Calculated properties

Compound & Case & Functional & Remark & Change in adsorption energy from the clean surface (positive if weaker) [eV] \\
\hline
MoO2(C5H7O2)2 on the Mo(321) surface precovered with 5.4 Al per nm² & 1.67 nm² cell, acac: acetylacetonate & RPBE//rev-vdW-DF2 & the same calculation in rev-vdW-DF2 missed its lab check on clean surfaces; an adsorbed state may be short-lived; the clean surface was searched harder than the layer & 0.80 \\
CH3O adsorbed on Rh(111) precovered with 1.3 acac per nm² & 1.57 nm² cell, acac: acetylacetonate & RPBE//rev-vdW-DF2 & the same calculation in rev-vdW-DF2 missed its lab check on clean surfaces; the clean surface's cell may differ in width & 0.13 \\